{"formula": "BiGeSbO6", "sg": "P312", "xc": "r2SCAN", "centre wavenumber of the strongest Raman band [cm-1]": 694, "area percentage of the strongest Raman peak": 37, "absolute Raman scattering efficiency of the strongest line [×10⁻⁹ per cm per sr]": 150, "Raman efficiency summed over all modes [×10⁻⁹ per cm per sr]": 410, "⟨ε∞⟩": 4.63}
{"formula": "Cs3VO(CO3)(O2)2", "sg": "Cm", "xc": "r2SCAN", "centre wavenumber of the strongest Raman band [cm-1]": 488, "area percentage of the strongest Raman peak": 14, "absolute Raman scattering efficiency of the strongest line [×10⁻⁹ per cm per sr]": 49, "Raman efficiency summed over all modes [×10⁻⁹ per cm per sr]": 340, "⟨ε∞⟩": 2.66}
{"formula": "ZnC4N6", "sg": "Pnma", "xc": "r2SCAN+rVV10 and r2SCAN", "centre wavenumber of the strongest Raman band [cm-1]": 2346, "area percentage of the strongest Raman peak": 16, "absolute Raman scattering efficiency of the strongest line [×10⁻⁹ per cm per sr]": 180, "Raman efficiency summed over all modes [×10⁻⁹ per cm per sr]": 1100, "⟨ε∞⟩": 2.76}
{"formula": "CdC7H2O6·3H2O", "sg": "P1", "xc": "r2SCAN", "centre wavenumber of the strongest Raman band [cm-1]": 1423, "area percentage of the strongest Raman peak": 9, "absolute Raman scattering efficiency of the strongest line [×10⁻⁹ per cm per sr]": 84, "Raman efficiency summed over all modes [×10⁻⁹ per cm per sr]": 910, "⟨ε∞⟩": 2.81}
{"formula": "AlH2P3O10·2H2O", "sg": "P2/c", "xc": "r2SCAN+rVV10 and r2SCAN", "centre wavenumber of the strongest Raman band [cm-1]": 2299, "area percentage of the strongest Raman peak": 15, "absolute Raman scattering efficiency of the strongest line [×10⁻⁹ per cm per sr]": 38, "Raman efficiency summed over all modes [×10⁻⁹ per cm per sr]": 250, "⟨ε∞⟩": 2.36}
{"formula": "Ag2CdSiTe2Se2", "sg": "C2", "xc": "r2SCAN+rVV10 and r2SCAN", "centre wavenumber of the strongest Raman band [cm-1]": 186, "area percentage of the strongest Raman peak": 49, "absolute Raman scattering efficiency of the strongest line [×10⁻⁹ per cm per sr]": 6400, "Raman efficiency summed over all modes [×10⁻⁹ per cm per sr]": 13000, "⟨ε∞⟩": 8.24}
{"formula": "La2ZnTi3O10", "sg": "I-4m2", "xc": "r2SCAN", "centre wavenumber of the strongest Raman band [cm-1]": 260, "area percentage of the strongest Raman peak": 19, "absolute Raman scattering efficiency of the strongest line [×10⁻⁹ per cm per sr]": 410, "Raman efficiency summed over all modes [×10⁻⁹ per cm per sr]": 2200, "⟨ε∞⟩": 5.28}
{"formula": "Na2MgGeO4", "sg": "Pc", "xc": "r2SCAN", "centre wavenumber of the strongest Raman band [cm-1]": 772, "area percentage of the strongest Raman peak": 39, "absolute Raman scattering efficiency of the strongest line [×10⁻⁹ per cm per sr]": 39, "Raman efficiency summed over all modes [×10⁻⁹ per cm per sr]": 100, "⟨ε∞⟩": 2.59}
{"formula": "Zn2SnSiN4", "sg": "I-4", "xc": "r2SCAN", "centre wavenumber of the strongest Raman band [cm-1]": 600, "area percentage of the strongest Raman peak": 73, "absolute Raman scattering efficiency of the strongest line [×10⁻⁹ per cm per sr]": 790, "Raman efficiency summed over all modes [×10⁻⁹ per cm per sr]": 1100, "⟨ε∞⟩": 5.69}
{"formula": "Y4O4S3", "sg": "Amm2", "xc": "r2SCAN", "centre wavenumber of the strongest Raman band [cm-1]": 416, "area percentage of the strongest Raman peak": 82, "absolute Raman scattering efficiency of the strongest line [×10⁻⁹ per cm per sr]": 16000, "Raman efficiency summed over all modes [×10⁻⁹ per cm per sr]": 20000, "⟨ε∞⟩": 5.47}
{"formula": "MgZnO2", "sg": "P3m1", "xc": "r2SCAN", "centre wavenumber of the strongest Raman band [cm-1]": 135, "area percentage of the strongest Raman peak": 31, "absolute Raman scattering efficiency of the strongest line [×10⁻⁹ per cm per sr]": 17, "Raman efficiency summed over all modes [×10⁻⁹ per cm per sr]": 53, "⟨ε∞⟩": 3.44}
{"formula": "CdBr2", "sg": "P63mc", "xc": "r2SCAN+rVV10 and r2SCAN", "centre wavenumber of the strongest Raman band [cm-1]": 149, "area percentage of the strongest Raman peak": 76, "absolute Raman scattering efficiency of the strongest line [×10⁻⁹ per cm per sr]": 590, "Raman efficiency summed over all modes [×10⁻⁹ per cm per sr]": 770, "⟨ε∞⟩": 3.85}
{"formula": "Sr2ZnSbP", "sg": "Cmc2_1", "xc": "r2SCAN+rVV10 and r2SCAN", "centre wavenumber of the strongest Raman band [cm-1]": 171, "area percentage of the strongest Raman peak": 14, "absolute Raman scattering efficiency of the strongest line [×10⁻⁹ per cm per sr]": 510, "Raman efficiency summed over all modes [×10⁻⁹ per cm per sr]": 3600, "⟨ε∞⟩": 8.68}
{"formula": "VMo3", "sg": "Fm-3m", "xc": "r2SCAN", "centre wavenumber of the strongest Raman band [cm-1]": 224}
{"formula": "ThZn2", "sg": "P6/mmm", "xc": "r2SCAN", "centre wavenumber of the strongest Raman band [cm-1]": 191}
{"formula": "PdP2S6", "sg": "C2", "xc": "r2SCAN+rVV10 and r2SCAN", "centre wavenumber of the strongest Raman band [cm-1]": 285, "area percentage of the strongest Raman peak": 27, "absolute Raman scattering efficiency of the strongest line [×10⁻⁹ per cm per sr]": 40000, "Raman efficiency summed over all modes [×10⁻⁹ per cm per sr]": 150000, "⟨ε∞⟩": 10.94}
{"formula": "3R beta-copper(I) thiocyanate", "sg": "R3m", "xc": "r2SCAN", "centre wavenumber of the strongest Raman band [cm-1]": 2198, "area percentage of the strongest Raman peak": 52, "absolute Raman scattering efficiency of the strongest line [×10⁻⁹ per cm per sr]": 3300, "Raman efficiency summed over all modes [×10⁻⁹ per cm per sr]": 6400, "⟨ε∞⟩": 4.60}
{"formula": "Ba2SrO3", "sg": "Immm", "xc": "r2SCAN", "centre wavenumber of the strongest Raman band [cm-1]": 316, "area percentage of the strongest Raman peak": 71, "absolute Raman scattering efficiency of the strongest line [×10⁻⁹ per cm per sr]": 27, "Raman efficiency summed over all modes [×10⁻⁹ per cm per sr]": 39, "⟨ε∞⟩": 3.79}
{"formula": "SrZn2As2", "sg": "P-3m1", "xc": "r2SCAN", "centre wavenumber of the strongest Raman band [cm-1]": 123, "area percentage of the strongest Raman peak": 60, "absolute Raman scattering efficiency of the strongest line [×10⁻⁹ per cm per sr]": 1400, "Raman efficiency summed over all modes [×10⁻⁹ per cm per sr]": 2400, "⟨ε∞⟩": 10.77}
{"formula": "BiMg2GaO6", "sg": "R3", "xc": "r2SCAN", "centre wavenumber of the strongest Raman band [cm-1]": 640, "area percentage of the strongest Raman peak": 58, "absolute Raman scattering efficiency of the strongest line [×10⁻⁹ per cm per sr]": 1600, "Raman efficiency summed over all modes [×10⁻⁹ per cm per sr]": 2800, "⟨ε∞⟩": 4.60}
{"formula": "Ba2WMoO8", "sg": "I-4", "xc": "r2SCAN", "centre wavenumber of the strongest Raman band [cm-1]": 326, "area percentage of the strongest Raman peak": 19, "absolute Raman scattering efficiency of the strongest line [×10⁻⁹ per cm per sr]": 130, "Raman efficiency summed over all modes [×10⁻⁹ per cm per sr]": 670, "⟨ε∞⟩": 3.32}
{"formula": "Sr4Sn3O10", "sg": "I4/mmm", "xc": "r2SCAN", "centre wavenumber of the strongest Raman band [cm-1]": 613, "area percentage of the strongest Raman peak": 62, "absolute Raman scattering efficiency of the strongest line [×10⁻⁹ per cm per sr]": 53, "Raman efficiency summed over all modes [×10⁻⁹ per cm per sr]": 86, "⟨ε∞⟩": 3.76}
{"formula": "Sc2TeSe2", "sg": "Immm", "xc": "r2SCAN+rVV10 and r2SCAN", "centre wavenumber of the strongest Raman band [cm-1]": 120, "area percentage of the strongest Raman peak": 69, "absolute Raman scattering efficiency of the strongest line [×10⁻⁹ per cm per sr]": 11000, "Raman efficiency summed over all modes [×10⁻⁹ per cm per sr]": 16000, "⟨ε∞⟩": 9.80}
{"formula": "CuGaGeS4", "sg": "I-4", "xc": "r2SCAN", "centre wavenumber of the strongest Raman band [cm-1]": 314, "area percentage of the strongest Raman peak": 41, "absolute Raman scattering efficiency of the strongest line [×10⁻⁹ per cm per sr]": 5500, "Raman efficiency summed over all modes [×10⁻⁹ per cm per sr]": 14000, "⟨ε∞⟩": 7.03}
{"formula": "L21 Co2HfAl", "xc": "r2SCAN", "centre wavenumber of the strongest Raman band [cm-1]": 223}
{"formula": "MgB2O4", "sg": "C2/c", "xc": "r2SCAN", "centre wavenumber of the strongest Raman band [cm-1]": 284, "area percentage of the strongest Raman peak": 21, "absolute Raman scattering efficiency of the strongest line [×10⁻⁹ per cm per sr]": 9.2, "Raman efficiency summed over all modes [×10⁻⁹ per cm per sr]": 43, "⟨ε∞⟩": 2.86}
{"formula": "MgAl2TiO6", "sg": "R3", "xc": "r2SCAN", "centre wavenumber of the strongest Raman band [cm-1]": 697, "area percentage of the strongest Raman peak": 26, "absolute Raman scattering efficiency of the strongest line [×10⁻⁹ per cm per sr]": 86, "Raman efficiency summed over all modes [×10⁻⁹ per cm per sr]": 330, "⟨ε∞⟩": 3.88}
{"formula": "YAgP2Se6", "sg": "P-31c", "xc": "r2SCAN+rVV10 and r2SCAN", "centre wavenumber of the strongest Raman band [cm-1]": 218, "area percentage of the strongest Raman peak": 38, "absolute Raman scattering efficiency of the strongest line [×10⁻⁹ per cm per sr]": 4700, "Raman efficiency summed over all modes [×10⁻⁹ per cm per sr]": 12000, "⟨ε∞⟩": 6.84}
{"formula": "KAg2SbS4", "sg": "I-42m", "xc": "r2SCAN+rVV10 and r2SCAN", "centre wavenumber of the strongest Raman band [cm-1]": 353, "area percentage of the strongest Raman peak": 59, "absolute Raman scattering efficiency of the strongest line [×10⁻⁹ per cm per sr]": 12000, "Raman efficiency summed over all modes [×10⁻⁹ per cm per sr]": 20000, "⟨ε∞⟩": 6.06}
{"formula": "Ba2LaBiO6", "sg": "C2/m", "xc": "r2SCAN", "centre wavenumber of the strongest Raman band [cm-1]": 646, "area percentage of the strongest Raman peak": 54, "absolute Raman scattering efficiency of the strongest line [×10⁻⁹ per cm per sr]": 1400, "Raman efficiency summed over all modes [×10⁻⁹ per cm per sr]": 2600, "⟨ε∞⟩": 4.45}
{"formula": "HfTiO4 (hafnium titanate)", "sg": "P2_12_12", "xc": "r2SCAN", "centre wavenumber of the strongest Raman band [cm-1]": 409, "area percentage of the strongest Raman peak": 13, "absolute Raman scattering efficiency of the strongest line [×10⁻⁹ per cm per sr]": 300, "Raman efficiency summed over all modes [×10⁻⁹ per cm per sr]": 2400, "⟨ε∞⟩": 5.52}
{"formula": "Ba3SrMo4O16", "sg": "P1", "xc": "r2SCAN", "centre wavenumber of the strongest Raman band [cm-1]": 323, "area percentage of the strongest Raman peak": 13, "absolute Raman scattering efficiency of the strongest line [×10⁻⁹ per cm per sr]": 98, "Raman efficiency summed over all modes [×10⁻⁹ per cm per sr]": 770, "⟨ε∞⟩": 3.40}